| formula | symmetry | case | method | remark | top zone-centre optical mode [1/cm] |
|---|---|---|---|---|---|
| CaZrO2Se | No. 123 | - | LDA | without LO-TO splitting | 498 |
| KNbSe3 | No. 160 | - | PBE | without LO-TO splitting | 253 |
| MoSeTe | R3m | -2.4% biaxial strain in the (0001) plane | PET-OMat-S+D3(BJ) (machine-learned potential) | without LO-TO splitting | 325 |
| GaAlInN3 | P3m1 | - | PET-MAD-S 1.6 (machine-learned potential) | without LO-TO splitting | 688 |